Computed values

Crystal, Case, Theory, Remark, Energy relative to the start at s = 0.05 Å [meV per 8-atom cell], Energy relative to the start at s = 0.08 Å [meV per 8-atom cell], Energy relative to the start at s = 0.14 Å [meV per 8-atom cell], Energy relative to the start at s = 0.21 Å [meV per 8-atom cell], Energy relative to the start at s = 0.25 Å [meV per 8-atom cell]
an NbOI2-type monolayer of NbOCl2, "at +2% strain along the halogen-bridged axis with the other axis held, uniform polarization reversal at fixed lattice, s is the path length over all atoms", r²SCAN+rVV10, not checked against measurements, 3.3, 11.2, 18.9, 9.7, 7.2